Relaxed structures from a DFT study of the reaction Sc(acac)3* → Sc(CH3C(O)CHC(CH2)O)(acac)2* + H* on Al/Sc-terminated Al3Sc(111) precovered with 1.5 acac per nm²

They can include metastable forms and reference structures, such as a clean host or a free molecule. Learned potentials proposed many of the starting structures, and made any amorphous part.

A slab (Al84C15H21O6Sc28), relaxed in rev-vdW-DF2 with the first 56 atoms held:
154
Lattice="15.3199 0 0 -7.66 13.2674 0 0 0 27.5" pbc="T T F"
Sc 0 0 6
Al 7.66 0 6
Al 2.736 0.948 6
Al 10.396 0.948 6
Sc 5.471 1.895 6
Al 13.131 1.895 6
Al 0.547 2.843 6
Al 8.207 2.843 6
Al 3.283 3.791 6
Sc 10.943 3.791 6
Al -1.641 4.738 6
Al 6.019 4.738 6
Sc 1.094 5.686 6
Al 8.754 5.686 6
Al -3.83 6.634 6
Al 3.83 6.634 6
Al -1.094 7.581 6
Sc 6.566 7.581 6
Al 1.641 8.529 6
Al 9.301 8.529 6
Sc -3.283 9.477 6
Al 4.377 9.477 6
Al -0.547 10.424 6
Al 7.113 10.424 6
Al -5.471 11.372 6
Sc 2.189 11.372 6
Al -2.736 12.32 6
Al 4.924 12.32 6
Al 6.019 0.316 8.364
Al 13.678 0.316 8.364
Al 1.094 1.264 8.364
Sc 8.754 1.264 8.364
Al 3.83 2.211 8.364
Al 11.49 2.211 8.364
Sc -1.094 3.159 8.364
Al 6.566 3.159 8.364
Al 1.641 4.107 8.364
Al 9.301 4.107 8.364
Sc 4.377 5.054 8.364
Al 12.037 5.054 8.364
Al -0.547 6.002 8.364
Al 7.113 6.002 8.364
Al 2.189 6.95 8.364
Sc 9.848 6.95 8.364
Al -2.736 7.897 8.364
Al 4.924 7.897 8.364
Sc 0 8.845 8.364
Al 7.66 8.845 8.364
Al -4.924 9.793 8.364
Al 2.736 9.793 8.364
Al -2.189 10.74 8.364
Sc 5.471 10.74 8.364
Al 0.547 11.688 8.364
Al 8.207 11.688 8.364
Sc -4.377 12.636 8.364
Al 3.283 12.636 8.364
Sc 12.008 0.632 10.658
Sc 2.205 2.537 10.695
Al 4.963 3.448 10.678
Sc 7.657 4.433 10.75
Al -4.407 8.209 10.734
Al 6.019 9.121 10.714
Al -1.61 9.176 10.749
Al -3.839 11.096 10.719
Al 3.844 11.066 10.737
Sc -1.095 12.009 10.733
Al 4.344 0.594 10.768
Al -0.544 1.524 10.784
Al 7.165 1.577 10.763
Al 9.83 2.515 10.79
Al 12.619 3.459 10.805
Al -0.014 4.409 10.769
Al 2.743 5.347 10.756
Al 10.406 5.372 10.759
Al 5.436 6.231 10.841
Al 0.534 7.27 10.807
Al 8.241 7.268 10.765
Sc 3.307 8.185 10.78
Al 1.074 10.073 10.777
Sc 8.742 10.125 10.757
Al -6.02 12.961 10.795
Al 1.616 12.976 10.762
Sc -2.178 6.312 10.859
Al 6.539 11.967 10.868
Sc 5.521 1.852 13.022
Al 0.531 2.757 12.984
Al 3.443 3.678 13.028
Sc -3.291 9.544 13.005
Sc 2.168 11.402 13.048
Al 13.143 1.797 13.061
Al 8.852 5.708 13.092
Al 11.383 6.783 13.102
Sc 6.531 7.503 13.138
Al 4.432 9.664 13.079
Al -5.312 11.412 13.099
Al 4.811 12.368 13.135
Al 2.803 0.944 13.224
Al 10.357 0.944 13.234
Sc 10.995 3.788 13.18
Sc 1.055 5.633 13.187
Al 9.296 8.533 13.249
Al 1.611 8.575 13.166
Al 7.09 10.271 13.225
Al 7.684 0.003 13.276
Al 8.234 2.789 13.302
Al 3.715 6.807 13.267
Al -0.567 10.457 13.263
Al -2.72 12.34 13.297
Al 6.156 4.564 13.383
Al -1.098 7.787 13.357
Sc 7.671 13.165 13.436
Al -1.559 4.415 13.506
O 2.982 5.205 14.249
O -0.464 5.399 14.633
O 4.996 7.048 14.554
O 12.32 4.441 14.748
O 7.427 11.41 14.739
C 5.649 5.839 15.099
C -0.977 6.683 15.149
O -0.079 0.796 15.296
C 3.395 4.821 15.549
H 7.529 6.928 15.466
C 12.116 5.495 15.618
H 2.023 3.19 15.772
H 9.993 5.196 15.802
C -2.315 6.513 15.756
H 1.014 7.332 15.767
C 4.672 5.058 15.895
C 6.795 6.292 15.996
H 6.19 9.399 16.049
C 7.227 11.273 16.046
C 0.001 7.219 16.187
C 2.363 4.086 16.327
H 7.938 9.274 16.3
H 7.352 5.416 16.364
C 10.879 5.351 16.446
H -2.607 7.308 16.449
C 15.012 0.446 16.507
H 1.47 4.706 16.503
H -0.317 8.216 16.53
C 7.05 9.879 16.549
H 5.014 4.66 16.855
H 6.409 6.863 16.861
C 7.191 12.366 16.897
H 10.966 4.466 17.098
H 10.711 6.239 17.07
H 0.053 6.549 17.066
H -1.148 2.296 17.155
H 2.776 3.765 17.293
C -0.412 1.557 17.511
H 0.554 2.081 17.584
H 6.891 9.863 17.634
H 7.015 12.162 17.953
H 14.619 1.199 18.507
